First-principles data

## YVO4 [I4_1/amd, No. 141], -4.5% biaxial strain in (001), no Poisson relaxation
DD-r²SCANH results
computed smallest direct gap: 5.550 eV
measured: unstrained YVO4 (I41/amd): optical gap 4.0 eV (approximate absorption edge)

## Ti3Cu4Ge2 [P-62m, No. 189]
vdW-DF3-opt1 results
formation energy: -0.4 eV per atom

## Ta2Al3Sn [Fmmm, No. 69]
rVV10 results
formation energy: 0.1 eV per atom

## Lu3CuO6 [P-1, No. 2]
r²SCAN+D4 results
lowest optical phonon at the zone centre (negative if imaginary): 82.70 cm⁻¹

## RaSr2Se3 [P-3m1, No. 164]
DFT (PBEsol) results
elastic Debye temperature: 223.3 K

## Ir4As4Se3S [R3, No. 146]
mBJ results
hole mass (harmonic mean over directions): 0.517 m_e

## K2N3I [P4/mbm, No. 127]
hybrid DFT (HSE06) results
computed band gap: 5.0 eV

## MoGeO2 [C2/m, No. 12]
LDA+U results
remark: doubtful
density of states within about 0.4 eV of the Fermi level: 0.414 states/eV per atom